## Ba5Ag3 (space group Fmmm), Cu-for-Ag substitution (CuAg) (10-fold site), on 1 of 12 sublattice sites
HSE06 hybrid DFT results
average DOS within approximately ±0.4 eV of the Fermi level: 0.794 states/eV per atom